First-principles data

Task: estimate the transition-state theory on ωB97M-V//r2SCAN+rVV10 result for dicarbonyl(cyclopentadienyl)cobalt adsorbed on a-SiO2 slab with 4.1 surface OH per nm² (A = 1.45 nm² per cell) (remark: not checked against measurements; one patch of a glass that a learned potential made; the slab has a lower form).
Answer: Arrhenius activation energy of molecular desorption (250 °C) 0.87 eV, log10 of the rate constant of molecular desorption in s⁻¹ (150 °C) 7.0, log10 of the rate constant of molecular desorption in s⁻¹ (250 °C) 9.1, log10 of the rate constant of molecular desorption in s⁻¹ (350 °C) 10.4 and log10 of the rate constant of molecular desorption in s⁻¹ (450 °C) 11.3